Simulation summary

Task: estimate the MS0 result for K2BrCl [P-6m2].
Answer: mixing energy relative to KCl and KBr in the P63/mmc structure 9.904 meV/atom